First-principles data

Crystal; Case; Functional; Remark; Result
wurtzite GaN with Gd on 16.7% of the cation sites; (0001) film at -2% biaxial strain, one quasi-random Ga40Gd8N48 cell, lowest unconstrained path found for polarization reversal in 48 formula units; DFT (PBEsol); not checked against measurements; transition-state energy for polarization switching, relative to the initial polar state 90.9 meV per formula unit
wurtzite GaN with La on 16.7% of the cation sites; (0001) film at -2% biaxial strain, one quasi-random Ga40La8N48 cell, lowest unconstrained path found for polarization reversal in 48 formula units; DFT-LDA; not checked against measurements; transition-state energy for polarization switching, relative to the initial polar state 70.9 meV per formula unit
boron-doped HfO₂ in the polar Pca2_1 phase, B on 6.25% of cation sites with compensating V_O on 1.56% of O sites; fully relaxed, one Hf₃₀B₂O₆₃ SQS, uniform shift-across (SA) switching path through Pbcm, O passing through the cation planes; HSE06 on r2SCAN+rVV10 geometries; not checked against measurements; transition-state energy for polarization switching, relative to the initial polar state 247.6 meV per formula unit
AlN (wurtzite), Gd content 16.7% of cation sites; (0001) layer under equibiaxial strain of -2%, one Al₄₀Gd₈N₄₈ special quasi-random cell, domain-wall-free polarity inversion through the h-BN-like layered structure; r2SCAN+rVV10; not checked against measurements; "transition-state energy for polarization switching, relative to the initial polar state 552.9 meV per formula unit; energy offset of the reversed-polarization state from the starting state, without dopant migration 9.2 meV per formula unit"